DFT results

Crystal & Symmetry & Case & Method & Remark & Substitution energy [eV] \\
\hline
HfTa2Cr8Al & P3m1, no. 156 & Nb_Ta (next to 12 Cr, 3 Hf and 1 Ta), 1 in every 6 substituted & DFT (PBEsol) & - & 0.23 \\
Ca3ZnAl3Sn2 & P31m, no. 157 & In_Sn, 1 in every 12 substituted & r2SCAN+D3(BJ)-ATM & - & 0.47 \\
Pt7Cu & Fm-3m, no. 225 & Pb_Cu, 1 in every 4 substituted & OFR2 & doubtful: it includes the strain energy of another functional's geometry & 0.31 \\
CdHgS2 & P3m1, no. 156 & I_S (next to 4 Cd), 1 in every 16 substituted & MACE-MPA-0 (machine-learned potential) & - & 0.47 \\
Cd5ZnS5Te & P3m1, no. 156 & Ga_Cd (site 1 of 5), 1 in every 20 substituted & r2SCAN+D4 & - & 1.10 \\
In3GaSe2S2 & P3m1, no. 156 & Sn_In (site 4 of 6), 1 in every 18 substituted & MACE-MPA-0+D3(BJ) (machine-learned potential) & - & 0.38 \\
ZrGeO4 & I41/a & Li substituting for Zr, 1 in 8 & r2SCAN+D3(BJ)-ATM & - & 12.96 \\
orthorhombic CaZrO3 & - & K_Zr, 1 in every 8 substituted & r2SCAN meta-GGA & - & 13.67 \\
TiSi2 & P3212, no. 153 & Pb_Si, 1 in every 18 substituted & vdW-DF & doubtful: it includes the strain energy of another functional's geometry & 2.38 \\
Bi2Sb4Se3Te6 & P3m1 & Pb substituting for Bi (next to 6 Te), 1 in 6 & N12 & doubtful: it includes the strain energy of another functional's geometry & 0.29 \\
InSn & P-6m2 & Pb substituting for In, 1 in 18 & DFT-LDA & doubtful: it includes the strain energy of another functional's geometry & 0.02 \\
Ge4STe3 & Cm, no. 8 & P_Te (site 1 of 4), 1 in every 12 substituted & DFT-LDA & - & 0.65 \\